Simulation summary

[HSE06 on r2SCAN geometries] amorphous In-Ga-Zn oxide (In:Ga:Zn = 2:1:3), Zn atom (bonded to 4 O at 1.94 to 2.04 Å), defect-free, quenched sample 1 (remark: such values missed their lab check; a learned potential made the glass): ⁶⁷Zn quadrupolar coupling constant C_Q = -22.3 MHz